r2SCAN predicts that RbMnPuO₆ (No. 149) has a μ_Mn of 2.42 μ_B, a μ_Pu of 1.28 μ_B and a μ_O of -0.05 μ_B.
r2SCAN+rVV10 predicts that CsNpSeS (No. 164) has a μ_Se of -0.04 μ_B and a μ_S of -0.04 μ_B.
r2SCAN gives Y₄UAs₅ (No. 87) a μ_U of 2.28 μ_B.
r2SCAN gives YNb₂Fe₉ (No. 166) a μ_Y of -0.30 μ_B and a μ_Nb of -0.89 μ_B.
r2SCAN predicts that ScHf2Fe9 (R-3m) has a μ_Sc of -0.52 μ_B and a μ_Hf of -0.60 μ_B.
r2SCAN gives LuFe₂B₂ (No. 139) a μ_Lu of -0.06 μ_B, a μ_Fe of 1.88 μ_B and a μ_B of -0.12 μ_B.
r2SCAN gives NiPd2Pt6 (C2/m) a μ_Ni of 1.17 μ_B and a μ_Pd of 0.19 μ_B.
r2SCAN predicts that Fe₅Co (No. 2) has a μ_Co of 1.98 μ_B.
r2SCAN predicts that Li2ScNpSe4 (P2/m) has a μ_Sc of 0.04 μ_B and a μ_Np of 3.68 μ_B.
r2SCAN gives Rh₉PdPt₂ (No. 123) a μ_Pd of 0.28 μ_B and a μ_Pt of 0.07 μ_B.
r2SCAN+U gives spinel Li₂ZnMn₃O₈ a μ_Mn of 2.58 μ_B. When LiZn0.5Mn1.5O4 (alloy, spinel) is measured, the ordered moment is 1.98 μB (powder, for Mn, 1.5 K, neutron diffraction).
r2SCAN+U+rVV10 gives CsYCuBr₆ (No. 1) a μ_Cu of 0.48 μ_B.
r2SCAN predicts that Ca₅Zn₂ (No. 15) has a μ_Zn of 0.06 μ_B.
r2SCAN+U+rVV10 gives K₃Mn₂Br₈ (No. 166) a μ_Mn of 4.23 μ_B.
r2SCAN predicts that Co₂NiRh (No. 139) has a μ_Co of 2.16 μ_B, a μ_Ni of 0.85 μ_B and a μ_Rh of 0.88 μ_B.
r2SCAN predicts that ZrTiZnIn (No. 99) has a μ_Zr of 0.09 μ_B and a μ_Ti of 0.86 μ_B.